Simulation summary

Fe4CoPd3 [P4/mmm, No. 123]; vdW-DF-cx; total magnetic moment per atom: 1.8 μB/atom